Calculated properties

compound	space group	functional	result
Ba2GaSbAs	P21/m	r2SCAN+rVV10	average interband dielectric loss factor ε″ over the 800–2500 nm band 5.9
C7H13O8N	P1	r2SCAN+rVV10	C24 6.7 GPa; C25 -6.1 GPa; C26 -17.4 GPa; C34 4.3 GPa; C35 -6.9 GPa; C36 -4.7 GPa
ScMg4Zr2	I4/mmm	DFT (r2SCAN)	3d orbital population per Sc atom (occupied states) 2.2; occupied Sc 3d band center relative to the Fermi level -0.92 eV; 4d orbital population per Zr atom (occupied states) 3.2; occupied Zr 4d band center relative to the Fermi level -1.47 eV
Ba2CuFe2F14	P-1	r2SCAN+U	5p orbital population per Ba atom (occupied states) 6.0; normalized first moment of the occupied Ba 5p projected density of states about the VBM -9.54 eV; 3d orbital population per Cu atom (occupied states) 8.8; normalized first moment of the occupied Cu 3d projected density of states about the VBM -4.44 eV; 3d orbital population per Fe atom (occupied states) 5.5; normalized first moment of the occupied Fe 3d projected density of states about the VBM -5.66 eV
LaAg2TeO6	P21/c	DFT (r2SCAN)	Fermi-level density of states g(EF) in the presence of SOC 0.22 per eV per atom
LaZnSi	I-4m2	DFT (r2SCAN)	E_form -0.69 eV/atom
Na3PdCr2Se6	C2/m	DFT (r2SCAN)	hole mass along the b-axis 1.2 m₀; m* of holes at 5° from the normal to (100) 1.3 m₀; hole effective mass at 5° from the c axis 2.1 m₀
CaPd(CO3)2	R-3	DFT (r2SCAN)	C11 186 GPa; C12 85.1 GPa; C13 74.1 GPa; C33 101 GPa; C44 42.0 GPa; C14 24.6 GPa
LaSCl	P21/c	r2SCAN+rVV10	calculated Eg 3.26 eV
Hf2FeZn	P4/mmm	DFT (r2SCAN)	average interband dielectric loss factor ε″ over the 800–2500 nm band 30
Y2ZnRhO6	P21/c	hybrid DFT (HSE06)	calculated Eg 1.59 eV
Sr2Ni4InGe3	P-4m2	DFT (r2SCAN)	average net Bader charge per Sr atom 1.36 e; average net Bader charge per Ni atom -0.40 e; average net Bader charge per In atom 0.16 e; average net Bader charge per Ge atom -0.42 e
NiAuGe2	P-3m1	DFT (r2SCAN)	optical reflectivity R at 450 nm 51 %; optical reflectivity R at 550 nm 62 %; optical reflectivity R at 633 nm 64 %; optical reflectivity R at 650 nm 65 %
RbIn3Br4	Cmmm	r2SCAN+rVV10 shifted to the HSE06 gap	calculated E_onset − Eg 0.06 eV; direct absorption onset at α = 10 μm⁻¹ 3.06 eV; direct absorption coefficient at 589 nm 1.0 per μm; photovoltaic efficiency limit of a 0.5 μm film from direct optical transitions 19.2 %
Hf3Pd4Zn4	Immm	DFT (r2SCAN)	Fermi-level density of states 0.59 per eV per atom
In2SnS4	Pnma	DFT (r2SCAN)	r2SCAN Eg w/o SOC 0.99 eV